DFT results

Compound & Symmetry & System & Functional & Phonon frequency below which 50% of the heat is carried [cm^-1] & Phonon frequency below which 90% of the heat is carried [cm^-1] \\
\hline
CdCu$_2$GeSe$_2$Te$_2$ & No. 5 & calculated at 300 K & r2SCAN+rVV10 & 27 & 73 \\
AsAu$_3$S$_3$ & No. 161 & calculated at 600 K & r²SCAN & 32 & 120 \\
LaO$_6$Y$_3$ & No. 206 & calculated at 600 K & r²SCAN & 51 & 136 \\
CrKSe$_2$ & No. 166 & calculated at 600 K & r²SCAN & 85 & 144 \\
NiPt2O6 & P-31m & at 300 K & r2SCAN+U & 88 & 168 \\
HfZrO4 & I41md & at 600 K & r²SCAN & 74 & 253 \\
FHMgO & No. 62 & calculated at 300 K & r²SCAN & 115 & 266 \\
AuBa$_2$O$_4$Sc & No. 123 & calculated at 300 K & r²SCAN & 63 & 347 \\
CaHgO$_2$ & No. 166 & calculated at 300 K & r²SCAN & 59 & 191 \\
orthorhombic-I O$_2$Zr & No. 61 & calculated at 600 K & r²SCAN & 97 & 387 \\
Dy$_3$GaO$_6$ & No. 36 & calculated at 300 K & r²SCAN & 53 & 138 \\
LuO$_4$W & No. 13 & calculated at 600 K & r2SCAN+U & 61 & 345 \\
RhSbSe4 & C2/m & at 300 K & r2SCAN+rVV10 & 54 & 113 \\
La$_2$O$_{12}$W$_3$ & No. 15 & calculated at 600 K & r²SCAN & 41 & 652 \\
Y3VO6 & Cmc21 & at 300 K & r2SCAN+U & 59 & 180 \\
Cu$_3$Nb$_2$O$_8$ & No. 2 & calculated at 300 K & r²SCAN & 63 & 189 \\
Sc6WO12 & R-3 & at 300 K & r²SCAN & 66 & 223 \\
half-Heusler HfIrSb & - & calculated at 300 K & r²SCAN & 84 & 144 \\
Cr$_2$NiSe$_4$ & No. 12 & calculated at 300 K & r²SCAN & 67 & 133 \\
OTi$_6$ & No. 163 & calculated at 600 K & r²SCAN & 111 & 209 \\
CsV3O8 & P21/m & at 300 K & r²SCAN & 47 & 337 \\
BeCdS$_2$ & No. 115 & calculated at 600 K & r²SCAN & 56 & 200 \\
AgAlGeSe$_4$ & No. 82 & calculated at 300 K & r2SCAN+rVV10 & 24 & 68 \\
HoOF & R-3m & at 300 K & r²SCAN & 69 & 189 \\
Tb3GaO6 & Cmc21 & at 300 K & r²SCAN & 53 & 137 \\
GaInIrO$_6$ & No. 163 & calculated at 300 K & r²SCAN & 64 & 130 \\
NdCrOS2 & C2/m & at 600 K & r²SCAN & 66 & 223 \\
HfLaO$_6$Sb & No. 149 & calculated at 300 K & r²SCAN & 58 & 161 \\
FeO$_7$P$_2$Pb & No. 14 & calculated at 300 K & r2SCAN+U & 40 & 210 \\
MgAsS3 & C2/m & at 300 K & r2SCAN+rVV10 & 51 & 134 \\
chalcopyrite As$_2$CdSi & - & calculated at 600 K & r²SCAN & 31 & 95 \\
BaGeTeO6 & P-6c2 & at 600 K & r²SCAN & 67 & 275 \\